DFT results

Calculations on rock-salt TaC (space group Fm-3m) with LDA yield a DOS near EF (about ±0.2 eV) of 0.305 states/eV per atom and a mean magnitude of the group velocity on the Fermi surface of 9.650 10⁵ m/s.
Calculations on MgZr3 (space group I4/mmm) with r2SCAN (remark: doubtful: the average over energy may be far from the value at the Fermi level itself, and can even change the other way) yield a DOS near EF (about ±0.2 eV) of 0.776 states/eV per atom.
Calculations on WAs2 (space group C2/m) with HSE06 yield a DOS near EF (about ±0.2 eV) of 0.216 states/eV per atom.
With WC, we obtain for WRu2Ag (space group Ama2) a DOS near EF (about ±0.2 eV) of 0.806 states/eV per atom.
With r2SCAN, we obtain for PdNi2Ga (space group P4/mmm) ((110) in-plane biaxial strain of +1.6%) a DOS near EF (about ±0.2 eV) of 0.630 states/eV per atom, a mean magnitude of the group velocity on the Fermi surface of 2.996 10⁵ m/s, a spin polarisation in the vicinity of the Fermi level of -65.48 %, a maximum site-projected spin moment of 0.494 μ_B, an E_strain of 6.527 meV atom⁻¹ and a mean in-plane stress σ∥ (positive = tensile) of 5.131 GPa.
Calculations on ScPdIn (space group Cmcm) with SCAN yield a DOS near EF (about ±0.2 eV) of 0.448 states/eV per atom.
With HISS, we obtain for Ge2Sn4SiC (space group Amm2) a DOS near EF (about ±0.2 eV) of 0.069 states/eV per atom.
With WC, we obtain for TiPdPtAu (space group I-4m2) a DOS near EF (about ±0.2 eV) of 0.402 states/eV per atom and a mean magnitude of the group velocity on the Fermi surface of 4.695 10⁵ m/s.
With HSE06+D3(BJ), we obtain for In3Te4 (space group R-3m) (under uniaxial strain of -1.5% in the [1-100] direction) a DOS near EF (about ±0.2 eV) of 0.176 states/eV per atom, an E_strain of 1.353 meV atom⁻¹ and a tension-positive uniaxial stress of -0.995 GPa.
Calculations on ZrV3 (space group Fm-3m) (keeping the TiV3 lattice) with PBEsol yield a DOS near EF (about ±0.2 eV) of 1.560 states/eV per atom, a mean magnitude of the group velocity on the Fermi surface of 3.694 10⁵ m/s, a Drude plasma energy ħω_p averaged over directions of 6.787 eV and a mean ρ0 × λ over crystal directions of 4.609 10⁻¹⁶ Ω m².
With OFR2, we obtain for CuGaSi2O6 (space group R32) a DOS near EF (about ±0.2 eV) of 0.230 states/eV per atom.
Calculations on ZrTi2Ru (space group P4/mmm) with WC yield a DOS near EF (about ±0.2 eV) of 1.038 states/eV per atom and a mean magnitude of the group velocity on the Fermi surface of 3.080 10⁵ m/s.
With r²SCAN-L, we obtain for CaPd2PSi (space group I4mm) a DOS near EF (about ±0.2 eV) of 0.436 states/eV per atom.
With LDA, we obtain for AgCuVSO3 (space group P1) a DOS near EF (about ±0.2 eV) of 0.428 states/eV per atom.
With r²SCAN-L, we obtain for CuSnBi (space group P63mc) (at 4 GPa) a DOS near EF (about ±0.2 eV) of 0.429 states/eV per atom.
Calculations on Ta3Mo5 (space group P4/mmm) with PBEsol yield a DOS near EF (about ±0.2 eV) of 0.473 states/eV per atom, an isotropic shear modulus μ (Hill approximation) of 110.7 GPa, a VRH Young's modulus of 290.1 GPa, a C11 of 451.6 GPa, a C12 of 153.0 GPa and a C13 of 164.7 GPa.